DFT results

Within vdW-DF2, VNi2Ag in P4/mmm, tetragonal is found to have a heat of formation of 0.00 eV atom⁻¹.